First-principles data

[r²SCAN-D4//ωB97X-D3(BJ)] the gas-phase dissociative electron attachment e⁻ + SiMe2(CF3) → SiMe(CF3)⁻ + CH3 (remark: not checked against measurements): thermochemical threshold energy at 0 K = 1.25 eV
[rev-vdW-DF2] reaction RuO(PhEt)* → Ru(PhEt)* + O* on Ru(10-15), PhEt: ethylbenzene (remark: this method puts whole depositions too far uphill): reaction energy (each species adsorbed separately) = -0.61 eV
[HSE06 on r²SCAN geometries] non-crystalline InGaZnO₄, O atom (neighbours Zn at 1.85 Å (which has 3 O), Zn at 1.97 Å (5 O), In at 2.09 Å (5 O); 2.97 Å from the defect) at an O vacancy (charge +2; the missing O was bonded to 2 In, 1 Ga and 1 Zn; nearest metals Zn at 2.5 Å, In at 2.5 Å, Ga at 2.7 Å, In at 2.8 Å and Zn at 3.1 Å) (remark: such values missed their lab check; a learned potential made the glass): quadrupole coupling C_Q of ¹⁷O = 4.09 MHz, field-gradient asymmetry η = 0.89
[ωB97X-D3(BJ)] gaseous Co(O2CH)⁺, quartet, cation of: (formato)cobalt: Hirshfeld charge on the Co atom = 1.00 e, Hirshfeld charge on the formato ligand = 0.00 e, Hirshfeld spin population on the Co atom = 2.71, Hirshfeld spin population on the formato ligand = 0.29